Calculated properties

At the r2SCAN meta-GGA level, Ti3Si (P63/mmc) shows a net spin moment of 0.00 μ_B/atom.
According to HSE06 hybrid DFT, double perovskite Ba₂ZnUO₆ has a calculated direct band gap of 3.62 eV.
According to r2SCAN meta-GGA, SrIr₂Ga₃ (P6/mmm, hexagonal) has a ρ of 10.27 g cm⁻³, a decomposition energy (negative if stable) of 164 meV per atom, a crystal binding energy relative to isolated atoms of 4.57 eV per atom and a N(EF) of 0.44 per eV per atom.
At the HSE06 (on a learned potential's structures, which DFT didn't relax again where its forces were small, with any size correction from that potential's own relaxations, and in HSE06's lattice) level, Sr₆ScCr(BO₃)₆ (R-3, rhombohedral) shows a HSE06 diffusion barrier for interstitial copper along the most favourable path of 0.581 eV.